{"formula": "tetragonal TiWRuIr", "sg": "P4mm", "case": "in the TiWRuCu lattice", "xc": "r2SCAN meta-GGA", "basal-plane ρλ [10⁻¹⁶ Ω m²]": 7.360, "ρλ along the c-axis [10⁻¹⁶ Ω m²]": 27.30}